{"formula": "clean (100) surface of TiN", "case": "WF6 adsorbed on a full inhibitor layer of acetylacetone (enol) (bound by Hacac → C5H7O2* + ½ H2; 3.4 per nm²), less one molecule per cell,, surface cell area 1.78 nm², p = 10 Pa", "xc": "transition-state theory on optB88-vdW//r2SCAN+rVV10", "remark": "not checked against measurements; it binds more strongly between the inhibitors; its electronic state is in doubt; the adsorbed precursor is ionized, so this holds only at about one per cell; with estimated vibrations", "log10 of the equilibrium fractional coverage by the intact molecule at 400 °C, ignoring reactions": -3.3}